First-principles data

1. the reaction Al(Me-amd)(C2H5)* → Al(Me-amd)* + C2H5* on Al-terminated NiAl(100), Me-amd: N,N'-dimethylacetamidinate: rev-vdW-DF2 (remark: the barrier may be too low, as DFT didn't follow the whole path) TS Al···C distance (bond cleavage) 2.70 angstrom, imaginary frequency of the transition state (magnitude, rigid slab) 59 1/cm, Q_ads^TS (Bader, net) -2.65 e, ZPE correction to the forward barrier -0.05 eV